DFT results

zinc-blende GaP (F-43m), Cd on Ga's site next to Si on Ga's site, charge 0, atom: P with 1 Si at 2.24 Å, 2 Ga at 2.37 Å and 1 Cd at 2.53 Å, 2.2 Å from the defect by r2SCAN ΔSCF (remark: such values missed their lab check, which had only other elements; one k-point can split like atoms by about 0.3 eV) → ΔBE(P 2p) vs. defect-free bulk 0.03 eV, initial-state term of ΔE_B(P 2p) (defective minus perfect crystal) -0.02 eV, final-state relaxation contribution to the P 2p BE shift from the perfect-lattice value 0.05 eV
indium phosphide (InP), B–H complex (B_In–H_i), charge -1, atom: P with 3 In at 2.52 Å, 2.3 Å from the defect by r2SCAN ΔSCF (remark: such values missed their lab check, which had only other elements; one k-point can split like atoms by about 0.3 eV) → ΔBE(P 2p) vs. defect-free bulk -0.83 eV, initial-state term of ΔE_B(P 2p) (defective minus perfect crystal) -0.83 eV, final-state relaxation contribution to the P 2p BE shift from the perfect-lattice value 0.00 eV
hexagonal germania, Al–P complex (Al_Ge–P_Ge), charge 0, atom: P with 4 O at 1.50 to 1.56 Å, part of the defect by PBEsol ΔSCF on r2SCAN geometries (remark: such values missed their lab check, which had only other elements) → ΔE_B(P 2p) relative to P_Ge (q = +1) -0.85 eV
tetragonal zirconium silicate (ZrSiO4) (#141), P–vacancy complex (P_Si–V_O), charge -3, atom: P with 1 O at 1.68 Å and 1 Zr at 2.40 Å, part of the defect by PBEsol ΔSCF on r2SCAN geometries (remark: such values missed their lab check, which had only other elements) → ΔE_B(P 2p) relative to P_Si (q = +1) -6.64 eV